DFT results

Ti2ZnSi (Pmmm); RPBE; density of states within about 0.4 eV of the Fermi level 0.752 states/eV per atom
CrO3 (Ama2), neutral vacant O site (VO) (site 1 of 3), 32 atoms/cell; r²SCAN+rVV10; net spin moment of the cell 2 μB